We ran HSE06 hybrid DFT on Sc_{Al}-Zr_{Al} in wurtzite AlN in P6_3mc (charge -1, spin 1, about Cs symmetry, nucleus: Sc with 4 N at 2.07 to 2.13 Å, part of the defect, 2.79 Å from the atom with the most spin) and found that its site spin magnetisation (Voronoi-cell integration) is 0.453 electrons, its net s-electron spin within the atom's projector augmented-wave sphere is 0.007 electrons, its l = 1 component of the spin population in the atom's PAW sphere is 0.033 electrons and its d-projected spin magnetization within the atom's PAW sphere is 0.338 electrons. When Nb_{Hf}-Sr_{Hf} in monoclinic HfO2 in P2_1/c (charge 0, spin 1/2, about C1 symmetry, nucleus: Hf with 7 O at 2.03 to 2.28 Å, 3.89 Å from the atom with the most spin) is calculated with DD-PBE0 on HSE06 geometries (remark: this charge is never the stable one), the site spin magnetisation (Voronoi-cell integration) is 0.006 electrons. When the point defect Pd_{Si} in 4H-SiC (4H polytype, charge -2, spin 1, on the hexagonal site of Si, about C3v symmetry, nucleus: Si with 4 C at 1.83 to 1.90 Å, 3.07 Å from the atom with the most spin, mean of 6 alike) is calculated with PBEsol on HSE06 geometries (remark: the ground state is unsure), the site spin magnetisation (Voronoi-cell integration) is 0.029 electrons. When Au on Mg's site in MgO in Fm-3m (charge 0, spin 1/2, about D4h symmetry, nucleus: Au with 6 O at 2.19 to 2.37 Å, part of the defect and with the most spin) is calculated with PBEsol on HSE06 geometries, the site spin magnetisation (Voronoi-cell integration) is 0.489 electrons. We ran r2SCAN on HSE06 geometries on C_{N}-N_{O} in orthorhombic Si2N2O in Cmc2_1 (charge -1, spin 1/2, about C1 symmetry, nucleus: Si with 3 N at 1.62 to 1.76 Å and 1 C at 1.82 Å, 1.82 Å from the atom with the most spin) and found that its site spin magnetisation (Voronoi-cell integration) is -0.005 electrons. When Ge_{Si}-P_{Si} in β-Si3N4 (charge 0, spin 1/2, about C1 symmetry, nucleus: Si with 4 N at 1.72 to 1.74 Å, 5.93 Å from the atom with the most spin) is calculated with DD-PBE0 on HSE06 geometries (remark: this charge is never the stable one), the site spin magnetisation (Voronoi-cell integration) is 0.009 electrons. We ran PBEsol on HSE06 geometries on F_{O}-F_{O} in ordered Hf0.5Zr0.5O2 in Pc (polar orthorhombic phase, Hf and Zr in alternate (001) planes, charge -1, spin 1/2, on the O site with 1 Hf and 2 Zr at a mean 2.11 Å and the O site with 1 Hf and 2 Zr at a mean 2.11 Å, about C1 symmetry, nucleus: Zr with 6 O at 2.09 to 2.55 Å and 1 F at 2.14 Å, 3.31 Å from the atom with the most spin) (remark: this charge is never the stable one) and found that its site spin magnetisation (Voronoi-cell integration) is 0.199 electrons. We ran HSE06 hybrid DFT on Ca_{Y}-Hf_{Y} in cubic Y2O3 (charge -1, spin 1/2, on the Y site with 6 O at a mean 2.28 Å and the Y site with 6 O at a mean 2.28 Å, about C1 symmetry, nucleus: Y with 6 O at 2.24 to 2.39 Å, 3.8 Å from the atom with the most spin) and found that its site spin magnetisation (Voronoi-cell integration) is 0.128 electrons, its net s-electron spin within the atom's projector augmented-wave sphere is 0.005 electrons, its l = 1 component of the spin population in the atom's PAW sphere is 0.019 electrons, its d-projected spin magnetization within the atom's PAW sphere is 0.059 electrons and its atomic f spin population ρf (PAW sphere) is 0.004 electrons. When Pd on Zr's site in monoclinic ZrO2 in P21/c (charge +1, spin 1/2, about C1 symmetry, nucleus: Zr with 7 O at 2.05 to 2.36 Å, 2.36 Å from the atom with the most spin) is calculated with r2SCAN on HSE06 geometries (remark: a lower, rearranged state exists), the site spin magnetisation (Voronoi-cell integration) is -0.010 electrons. We ran r2SCAN on HSE06 geometries on the point defect Pt_{C} in cubic C in Fd-3m (charge -2, spin 1, about C3v symmetry, nucleus: C with 4 C at 1.54 to 1.56 Å, 2.98 Å from the atom with the most spin, mean of 3 alike) (remark: the ground state is unsure) and found that its site spin magnetisation (Voronoi-cell integration) is 0.018 electrons. We ran r2SCAN on HSE06 geometries on Au_{Si}-Sn_{Si} in diamond cubic Si (charge +1, spin 1, about C3v symmetry, nucleus: Au with 3 Si at 2.42 Å and 1 Sn at 2.70 Å, part of the defect and with the most spin) (remark: the ground state is unsure) and found that its site spin magnetisation (Voronoi-cell integration) is 0.292 electrons. When La on Hf's site next to P on Si's site in HfSiO4 in I41/amd (charge +1, spin 1/2, about C2v symmetry, nucleus: La with 8 O at 2.29 to 2.49 Å, part of the defect, 2.43 Å from the atom with the most spin) is calculated with PBEsol on HSE06 geometries (remark: not a gapped ground state in this method), the site spin magnetisation (Voronoi-cell integration) is 0.019 electrons. We ran HSE06 hybrid DFT on the point defect Au_{Ge} in diamond-cubic Ge (at the measured lattice, charge 0, spin 1/2, about Cs symmetry, nucleus: Ge with 4 Ge at 2.43 to 2.46 Å, 4.73 Å from the atom with the most spin, mean of 2 alike) (remark: sensitive to the k-mesh) and found that its site spin magnetisation (Voronoi-cell integration) is 0.018 electrons, its net s-electron spin within the atom's projector augmented-wave sphere is 0.002 electrons and its l = 1 component of the spin population in the atom's PAW sphere is 0.010 electrons. We ran DD-PBE0 on HSE06 geometries on the point defect Co_{Si} in zinc blende Si0.5Ge0.5 in F-43m (an ordered alloy, charge 0, spin 1/2, about C3v symmetry, nucleus: Ge with 1 Co at 2.35 Å and 3 Si at 2.40 Å, 2.35 Å from the atom with the most spin) (remark: may be spin-contaminated) and found that its site spin magnetisation (Voronoi-cell integration) is 0.078 electrons. When Pt on Ga's site in zinc-blende GaP in F-43m (charge -2, spin 1/2, about Cs symmetry, nucleus: Ga with 4 P at 2.32 to 2.38 Å, 3.72 Å from the atom with the most spin, mean of 3 alike) is calculated with HSE06 hybrid DFT, the site spin magnetisation (Voronoi-cell integration) is 0.025 electrons, the net s-electron spin within the atom's projector augmented-wave sphere is 0.007 electrons, the l = 1 component of the spin population in the atom's PAW sphere is 0.009 electrons and the d-projected spin magnetization within the atom's PAW sphere is 0.005 electrons. When Si on Ga's site next to Zn on Ga's site in beta-Ga2O3 in C2/m (charge +1, spin 1/2, on the Ga site with 4 O at a mean 1.84 Å and the Ga site with 4 O at a mean 1.84 Å, about C1 symmetry, nucleus: Ga with 4 O at 1.82 to 1.87 Å, 3.26 Å from the atom with the most spin) is calculated with PBEsol on HSE06 geometries, the site spin magnetisation (Voronoi-cell integration) is -0.001 electrons. When the point defect In_{P} in zinc blende InP in F-43m (charge +2, spin 1, about C3v symmetry, nucleus: P with 4 In at 2.55 to 2.56 Å, 8.15 Å from the atom with the most spin, mean of 3 alike) is calculated with r2SCAN on HSE06 geometries (remark: the ground state is unsure), the site spin magnetisation (Voronoi-cell integration) is 0.013 electrons. When Ge_{Si}-Cu_{i} in alpha-quartz SiO2 (charge 0, spin 1/2, about C1 symmetry, nucleus: Si with 4 O at 1.61 to 1.62 Å, 2.78 Å from the atom with the most spin) is calculated with DD-PBE0 on HSE06 geometries (remark: this charge is never the stable one), the site spin magnetisation (Voronoi-cell integration) is 0.004 electrons. When the point defect Rh_{Ti} in rutile TiO2 (charge +1, spin 1, about Cs symmetry, nucleus: Rh with 6 O at 1.82 to 1.99 Å, part of the defect and with the most spin) is calculated with DD-PBE0 on HSE06 geometries, the site spin magnetisation (Voronoi-cell integration) is 1.035 electrons. When O_{N}-Si_{B} in cubic BN in F-43m (charge +1, spin 1/2, about Cs symmetry, nucleus: Si with 1 O at 1.66 Å and 3 N at 1.69 to 1.75 Å, part of the defect, 2.54 Å from the atom with the most spin) is calculated with PBEsol on HSE06 geometries (remark: this charge is never the stable one), the site spin magnetisation (Voronoi-cell integration) is 0.149 electrons. We ran DD-PBE0 on HSE06 geometries on Si_{La}-V_{O} in hexagonal La2O3 in P-3m1 (charge 0, spin 1/2, on the O site with 4 La at a mean 2.39 Å, about Cs symmetry, nucleus: La with 6 O at 2.33 to 2.83 Å, 3.87 Å from the atom with the most spin) (remark: this charge is never the stable one) and found that its site spin magnetisation (Voronoi-cell integration) is 0.156 electrons.